Simulation summary

With HSE06, we obtain for NbSe₂I₂ in No. 2 a computed bandgap energy of 1.8 eV.

Calculations on lithium rhenate(VII) in No. 216 with r2SCAN yield a total magnetic moment per atom of 0.0 Bohr magnetons per atom.

With r2SCAN, we obtain for SrRuPbH₆ in No. 216 a formation energy per atom of -0.3 eV atom⁻¹.

With optB86b-vdW, we obtain for hexagonal dilithium peroxide a formation energy per atom of -1.6 eV atom⁻¹. When Li2O2 (P63/mmc) is measured, the formation enthalpy is -151.8 kcal/mol, or -1.646 eV/atom (298 K).

Calculations on m-lithium metazirconate with r2SCAN+rVV10 yield an average effective mass of the heavier carrier of 2.30 mₑ and a mean effective mass ratio max(me*, mh*)/min(me*, mh*) of 2.96.

With r2SCAN, we obtain for YZnPO in No. 166 a density of 5.09 g/cm3, an energy relative to competing phases of -39 meV atom⁻¹ and an atomization energy per atom of 5.04 eV atom⁻¹.

Calculations on ThRuBi in No. 216 with r2SCAN yield a density of 11.54 g/cm3, an energy relative to competing phases of 92 meV atom⁻¹, an atomization energy per atom of 5.31 eV atom⁻¹ and a DOS at the Fermi level of 1.40 per eV per atom.

With HSE06, we obtain for Tl2AgGaF6 in Fm-3m a computed direct gap Eg^dir of 4.57 eV.

With rev-vdW-DF2, we obtain for CuAsTe in No. 14 a formation energy per atom of 0.0 eV atom⁻¹.

With r2SCAN, we obtain for Ca3Pt in Pnma a total magnetic moment per atom of 0.0 Bohr magnetons per atom.

With linear response in PBEsol, we obtain for Y₄AsS₃ in No. 139 an electron-phonon mass enhancement parameter λ of 0.46.

Calculations on YPd₂Al₃ in No. 191 with linear response in PBEsol yield an electron-phonon mass enhancement parameter λ of 0.42.